Within DFT-PBE, orthorhombic LiAgF2 (No. 31) is found to have a computed smallest direct gap of 1.667 eV.
Within PET-OMat-S (machine-learned potential), hexagonal CeYCo6B4 (No. 191) (under biaxial strain of +3% in the (0001) plane, other dimensions fixed) is found to have an energy relative to the unstrained cell of 25.16 meV/atom and a mean in-plane stress, positive in tension of 11.56 GPa.
Within DFT (LDA), Ni is found to have a net magnetic moment of 0.6 μB per atom. Experimentally, it has a saturation moment per atom of 0.616 μB (near 0 K).
Within DFT-r2SCAN, hexagonal La5Sb3 (No. 193) (same cell size and shape as La5Pb3) is found to have a density of states within about 0.4 eV of the Fermi level of 0.989 states/eV per atom.
InGaO3 (R3) (R3 order with 88% unlike pairs) was studied in PW91 (remark: doubtful: it includes the strain energy of another functional's geometry), where its formation energy equals -1.7 eV per atom.
Within DFT-PBE, a sheet of In3GaTe4 (on the lattice of In3GaSe4) is found to have a computed band gap of 0.9 eV.
Within DFT (LDA), zinc-blende InAs (F-43m) (-2.4% biaxial strain in the (001) plane, other dimensions held) is found to have an energy relative to the unstrained cell of 13.79 meV/atom and a mean in-plane stress, positive in tension of -3.558 GPa.
Within DFT-PBEsol, Al2YSc3O9 (P3m1) is found to have a computed band gap of 2.9 eV.